Computed values

MnFe2MgN [P4/mmm] by PBEsol -> computed energy gap 0.0 eV
Hf2Zr2Se7Te [Cm] by HSE06+D3(BJ) -> computed energy gap 0.4 eV
CoPd2Zn [P4mm], (001) biaxial strain, ε = +1.5% by HSE06 -> computed energy gap 0.0 eV
Ta6PdPt [Pm-3], -0.8% [111] uniaxial strain by BEEF-vdW -> computed energy gap 0.0 eV